First-principles data

[DFT (PBEsol)] La3Ni2O6 (I4/mmm): average DOS within approximately ±0.4 eV of the Fermi level = 0.472 states/eV per atom
[rMS-RPBEl] fcc Pd, substitutional Ti atom, 1 in 27: ΔE_sub = -3.51 eV
[r2SCAN meta-GGA] Zn2Pt19Ag15 (Cm, no. 8), middle pair: average DOS within approximately ±0.4 eV of the Fermi level = 0.659 states/eV per atom
[r²SCAN-L] Zr5Ge4 (P6_3/mcm, no. 193): average DOS within approximately ±0.4 eV of the Fermi level = 0.521 states/eV per atom
[r²SCAN+D3(BJ)-ATM] In3Al2AsSb4 (I-4m2, no. 119), (100) surface, 8.9 Å film: surface energy σ = 0.59 J/m^2
[r²SCAN+rVV10] Pt2Al3 (P-3m1, no. 164), Si atom occupying a Pt lattice site, 1 in 18: average DOS within approximately ±0.4 eV of the Fermi level = 0.161 states/eV per atom
[HSE06+D3] VSe2 (P-6m2, no. 187), 2D slab, 1 layer: cleavage energy E_cl = 0.31 J/m^2
[r²SCAN+D3(BJ)-ATM] Ti3SiC (Pnma, no. 62): V/N = 13.3 Å^3/atom
[HSE06 hybrid DFT] Hg3Zn3S4Se2 (Cm, no. 8), Ag atom occupying a Hg lattice site (site 2 of 3), 1 in 9: theoretical widest band gap in the vicinity of the Fermi level = 1.133 eV, theoretical occupied-unoccupied gap = 0.000 eV
[DFT (PBEsol)] Ta3B4 (Immm, no. 71), Ca atom occupying a Ta lattice site (7-fold site), 1 in 15: average DOS within approximately ±0.4 eV of the Fermi level = 0.226 states/eV per atom
[DFT-LDA] ZrTiNi2Ge4 (P4mm, no. 99), Bi atom occupying a Ge lattice site (site 1 of 3), 1 in 16: average DOS within approximately ±0.4 eV of the Fermi level = 0.688 states/eV per atom
[DFT (PBEsol)] MnPt8 (I4/mmm, no. 139), neutral antisite Mn on the Pt sublattice (next to 1 Mn and 11 Pt), 27-atom cell (remark: doubtful): net spin magnetic moment per cell = 16.17 μB